Within DFT (PBE), the (0 0 1) face of scheelite-type strontium molybdate (No. 88) (6.1 Å film) is found to have a calculated band-gap energy of 3.81 eV.
Within HSE06@PBE, the (11-20) face of YAlO3 (yttrium orthoaluminate) (No. 167) (8.0 Å film) is found to have a calculated band-gap energy of 5.51 eV.